When CuCdVO4 (No. 63) is calculated with r2SCANh, the formation energy is -1.81 eV per atom.
We ran r²SCAN on Zn8Be7AuS16 (No. 1) and found that its formation energy is -0.95 eV per atom.